A Ga atom (bonded to 4 O; 3.19 Å from the defect) at an O vacancy holding one H (charge +1; as H on metal; the missing O was bonded to 2 Ga and 1 Zn; nearest metals Ga at 1.8 Å, Zn at 2.2 Å, Ga at 2.9 Å, Zn at 3.1 Å and Zn at 3.2 Å) in In-Ga-Zn oxide (amorphous, 1:1:2 metal atomic ratio) was studied in HSE06 on r2SCAN geometries (remark: such values missed their lab check; a learned potential made the glass; includes a lasting rearrangement of the glass; the sign means little, as η is near 1), where its nuclear quadrupole coupling constant C_Q of ⁷¹Ga equals 22.2 MHz.
A Ga atom (bonded to 5 O at 1.82 to 2.25 Å) in amorphous indium gallium oxide with an atomic In:Ga ratio of 1:2 (undefected host, quenched structure no. 8) was studied in r2SCAN with semicore states (remark: such values missed their lab check; a learned potential made the glass), where its nuclear quadrupole coupling constant C_Q of ⁷¹Ga equals 23.9 MHz.
Within LAK on r2SCAN geometries, a Ga atom (bonded to 4 O; 3.31 Å from the defect) at an O vacancy holding two H (charge 0; as two H on metals; the missing O was bonded to 3 Ga; nearest metals Ga at 1.7 Å, Ga at 1.9 Å, Ga at 2.3 Å, Ga at 3.3 Å and Ga at 3.4 Å) in amorphous Ga-Zn oxide (Ga:Zn = 5:1) (remark: such values missed their lab check; a learned potential made the glass) is found to have a nuclear quadrupole coupling constant C_Q of ⁷¹Ga of -19.7 MHz.
Within r2SCAN meta-GGA, a Ga atom (bonded to 4 O; 3.28 Å from the defect) at an O vacancy holding one H (charge +1; as H on metal; the missing O was bonded to 1 In and 2 Ga; nearest metals Ga at 1.7 Å, In at 2.7 Å, Ga at 2.9 Å, Ga at 3.0 Å and Zn at 3.1 Å) in In-Ga-Zn oxide (amorphous, 1:2:1 metal atomic ratio) (remark: such values missed their lab check; a learned potential made the glass) is found to have a nuclear quadrupole coupling constant C_Q of ⁷¹Ga of 17.6 MHz and an EFG tensor asymmetry of 0.59.
Within HSE06 on r2SCAN geometries, a Ga atom (bonded to 4 O; 2.39 Å from the defect) at interstitial H (charge -1; as a hydroxyl; nearest metals Ga at 2.4 Å, Ga at 2.5 Å, Zn at 2.8 Å, Ga at 2.8 Å and Zn at 3.3 Å) in amorphous gallium zinc oxide with an atomic Ga:Zn ratio of 1:2 (remark: such values missed their lab check; a learned potential made the glass; it may ionize in a larger cell; metals trap two of the electrons, and in HSE06 such forms are almost never as stable as charge +1; includes a lasting rearrangement of the glass) is found to have a nuclear quadrupole coupling constant C_Q of ⁷¹Ga of -13.3 MHz.
Within HSE06 on r2SCAN geometries, a Ga atom (bonded to 4 O; 3.51 Å from the defect) at an O vacancy (charge 0; the missing O was bonded to 3 Ga; nearest metals Ga at 1.5 Å, Ga at 1.7 Å, Ga at 2.5 Å, Ga at 3.3 Å and Ga at 3.5 Å) in amorphous In-Ga-Zn oxide (In:Ga:Zn = 1:4:1) (remark: such values missed their lab check; a learned potential made the glass) is found to have a nuclear quadrupole coupling constant C_Q of ⁷¹Ga of 22.3 MHz.
A Ga atom (bonded to 4 O; 3.84 Å from the defect) at interstitial H (charge +1; as a hydroxyl; nearest metals Ga at 2.3 Å, Ga at 2.3 Å, Zn at 2.4 Å, Ga at 2.7 Å and Zn at 3.0 Å) in amorphous gallium zinc oxide with an atomic Ga:Zn ratio of 1:1 was studied in LAK on r2SCAN geometries (remark: such values missed their lab check; a learned potential made the glass; includes a lasting rearrangement of the glass), where its nuclear quadrupole coupling constant C_Q of ⁷¹Ga equals 12.1 MHz.
Within r2SCAN meta-GGA, a Ga atom (bonded to 4 O; 3.82 Å from the defect) at interstitial H (charge +1; as a hydroxyl; nearest metals Zn at 2.4 Å, Zn at 2.5 Å, Ga at 2.6 Å, Zn at 2.7 Å and Ga at 3.0 Å) in amorphous gallium zinc oxide with an atomic Ga:Zn ratio of 2:1 (remark: such values missed their lab check; a learned potential made the glass; includes a lasting rearrangement of the glass) is found to have a nuclear quadrupole coupling constant C_Q of ⁷¹Ga of -12.9 MHz and an EFG tensor asymmetry of 0.36.
A Ga atom (bonded to 4 O; 3.65 Å from the defect) at interstitial H (charge -1; as a hydroxyl; nearest metals Ga at 2.5 Å, In at 2.7 Å, In at 2.9 Å, In at 2.9 Å and In at 3.0 Å) in In-Ga-Zn oxide (amorphous, 3:2:1 metal atomic ratio) was studied in HSE06 on r2SCAN geometries (remark: such values missed their lab check; a learned potential made the glass; it may ionize in a larger cell; metals trap two of the electrons, and in HSE06 such forms are almost never as stable as charge +1; includes a lasting rearrangement of the glass), where its nuclear quadrupole coupling constant C_Q of ⁷¹Ga equals -14.3 MHz.
A Ga atom (bonded to 5 O; 3.67 Å from the defect) at an O vacancy (charge +2; the missing O was bonded to 3 Ga; nearest metals Ga at 1.4 Å, Ga at 2.0 Å, Ga at 2.3 Å, Ga at 2.7 Å and Ga at 3.3 Å) in a-Ga2O3 was studied in r2SCAN meta-GGA (remark: such values missed their lab check; a learned potential made the glass), where its nuclear quadrupole coupling constant C_Q of ⁷¹Ga equals 17.9 MHz and its EFG tensor asymmetry equals 0.49.
A Ga atom (bonded to 4 O; 3.58 Å from the defect) at an O vacancy holding one H (charge +1; as H on metal; the missing O was bonded to 1 Ga and 3 Zn; nearest metals Ga at 1.7 Å, Zn at 2.0 Å, Zn at 2.1 Å, Zn at 2.6 Å and Zn at 3.4 Å) in amorphous In-Ga-Zn oxide (In:Ga:Zn = 1:3:6) was studied in r2SCAN meta-GGA (remark: such values missed their lab check; a learned potential made the glass; the sign means little, as η is near 1), where its nuclear quadrupole coupling constant C_Q of ⁷¹Ga equals 19.5 MHz and its EFG tensor asymmetry equals 0.98.
A Ga atom (bonded to 4 O; 3.86 Å from the defect) at an O vacancy (charge 0; the missing O was bonded to 2 Ga and 1 Zn; nearest metals Ga at 1.3 Å, Ga at 1.5 Å, Zn at 3.1 Å, Ga at 3.9 Å and In at 3.9 Å) in amorphous InGaZnO4 of low density (5.24 g/cm³) was studied in LAK on r2SCAN geometries (remark: such values missed their lab check; a learned potential made the glass), where its nuclear quadrupole coupling constant C_Q of ⁷¹Ga equals -8.0 MHz.